Formula & Space group & System & Theory & Result \\
\hline
orthorhombic Tm$_{6}$Ni$_{2}$Sn intermetallic & Immm & wavelength: 633, thickness: 10 & PBEsol & least plasma energy over polarisations 1.62 eV; ratio of the second-greatest to the greatest of the three principal plasma energies 0.94; reflectance at 633 nm 56 %; plasmonic quality −ε1/ε2 at 633 nm 0.17; lightness L* 78; redness a* 1 \\
tetragonal lanthanum aluminum oxide (La$_{4}$Al$_{3}$O$_{10}$) & I4/mmm & - & r²SCAN & least plasma energy over polarisations 0.38 eV; ratio of the second-greatest to the greatest of the three principal plasma energies 1; share of sunlight that a flat surface absorbs 84 %; transmittance of daylight through a film 10 nm thick 88 %; plasmonic quality −ε1/ε2 at 633 nm 0.00; reflectance at 633 nm 11 % \\